Computed values

- Ni4BP (P4/mmm): r²SCAN calculated band gap 0.00 eV